Calculated properties

r2SCAN meta-GGA gives intermetallic Sc$_{2}$WAl$_{3}$ (21-31) (space group R-3m) a workfunction of 3.73 eV.

r2SCAN meta-GGA gives Ac$_{2}$NPo (space group P4/nmm) a cell volume per atom of 30.7 Å³ per atom.

r2SCAN meta-GGA gives ZnBe$_{4}$O$_{5}$ (zinc beryllium oxide) (space group Cmc2$_{1}$) a density ρ of 3.92 g/cm^3, a formation energy ΔE$_{cp}$ relative to the most competing phases of 43 meV per atom and an atomization energy per atom of 5.75 eV per atom.

r2SCAN meta-GGA predicts that Sr12GeAs3N4 (space group Pm) (species: N2, start: crystal) (remark: the crystal is unstable) has an energy cost of N$_{2}$ loss of 0.73 eV per molecule.

r2SCAN meta-GGA predicts that ZnHf4N3 (space group P63/mmc) has a density ρ of 12.61 g/cm^3, a formation energy ΔE$_{cp}$ relative to the most competing phases of 62 meV per atom, an atomization energy per atom of 6.63 eV per atom and a density of states at the Fermi energy of 0.32 per eV per atom.

r2SCAN meta-GGA predicts that V$_{N}^{0}$ in Li$_{2}$B$_{3}$C$_{2}$N (space group Cmcm) has a vacancy-induced change in total magnetic moment of 1 μB.

the study of adsorption in HSE06+D4 (starting from r²SCAN's structures) gives a (0 0 1) slab of Ta$_{3}$Ru$_{12}$Ga$_{10}$Ge (tantalum ruthenium gallium germanide) (space group Amm2) a ΔE_H* (HSE06+D4) of -0.62 eV.

r²SCAN+rVV10 gives intermetallic HfBi$_{2}$ (1 1 0) (space group Pnnm) a surface energy per unit area of 0.91 J/m2.

r²SCAN+rVV10 gives TlZr$_{4}$Te$_{5}$ (thallium zirconium telluride) (space group P3m1) a shear modulus μ of 41 GPa and a Young's modulus E of 102 GPa.

r2SCAN meta-GGA predicts that Ni₃AuN (space group Cmcm, orthorhombic) has a magnetic moment per atom of 0.00 μB per atom.

r²SCAN+U predicts that Fe5V(PO4)6 (space group R3) has a shear modulus μ of 47 GPa and a Young's modulus E of 128 GPa.

r2SCAN meta-GGA gives Th3Os2Ir2Si4 (space group Immm) a heat of formation of -0.99 eV per atom.

r²SCAN+U predicts that the (0001) surface of BaLa2O4 (space group R-3m) has a surface energy per unit area of 0.79 J/m2.

r2SCAN meta-GGA predicts that the (230) surface of Zn4PSeSCl (space group Pc) (remark: perhaps lowered by a distortion) has a surface energy per unit area of 0.42 J/m2.

r2SCAN meta-GGA predicts that the (210) surface of Mg2ZnF6 (space group P42/mnm) has a surface energy per unit area of 0.85 J/m2.

r2SCAN meta-GGA predicts that CsLi$_{3}$I$_{4}$ (cesium lithium iodide) (space group Cmcm) has a density ρ of 3.89 g/cm^3, a formation energy ΔE$_{cp}$ relative to the most competing phases of 53 meV per atom and an atomization energy per atom of 2.74 eV per atom.

r²SCANh predicts that TlCuMg23Cd7S32 (space group Cm) has a heat of formation of -1.40 eV per atom.

the study of a defect in DD-RSH-CAM (with r²SCAN+rVV10's lattice and size correction) gives V$_{As}$ in K$_{2}$MgZnAs$_{2}$ (potassium magnesium zinc arsenide) (space group Ibam) a donor level below the CBM (DD-RSH-CAM) of 0.27 eV and a DD-RSH-CAM depth of the As vacancy's deepest charge transition level from the nearer of the VBM and CBM of 0.45 eV.

a learned potential (on structures that it relaxed and DFT didn't) predicts that Mn3O4 (space group I41/amd) (ion: H, by: interstitial, directions: 3) has a MLIP hydrogen interstitial migration energy for three-dimensional diffusion of 0.59 eV.

r2SCAN meta-GGA predicts that chalcopyrite CuBSe$_{2}$ (space group I-42d) has a shear modulus μ of 54 GPa and a Young's modulus E of 137 GPa.

r2SCAN meta-GGA predicts that SrLa$_{2}$Pd$_{3}$S$_{4}$ (strontium lanthanum palladium sulfide) (space group I-42d) has a cell volume per atom of 21.1 Å³ per atom.

r2SCAN meta-GGA gives Mg2Zr5N8 (space group F222) a K$_{0}$ of 195 GPa.

r2SCAN meta-GGA predicts that Lu6Zr13N20 (space group R-3m) has a heat of formation of -1.94 eV per atom.

r2SCAN meta-GGA gives Cu$_{21}$Mn$_{3}$Si$_{3}$O$_{12}$(PO$_{4}$)$_{5}$ (space group P3) a magnetic moment per atom of 0.00 μB per atom.